Computed values

formula; system; theory; remark; ΔE‡ relative to the separated reactants [eV]; ΔETS, inhibited minus uninhibited surface, each at its best site [eV]
amorphous HfO2 with 6.7 OH per nm²; "reaction HfCl4 → HfCl3* + Cl* at a full inhibitor layer of butyl(dimethylamino)dimethylsilane (bound by SiMe2(nBu)(NMe2) + H* → SiC6H15* + C2H7N; 2.5 per nm²), 1.19 nm² cell"; rev-vdW-DF2//r²SCAN+rVV10; "not checked against measurements; one patch of a glass that a learned potential made; the top may be a constrained point on the way into the layer; the top of the way in, as none of the reaction's own was located"; 1.11; 2.87